First-principles data

r2SCAN run on MnNTi (space group P4/nmm) finished: volume = 11 Å³/atom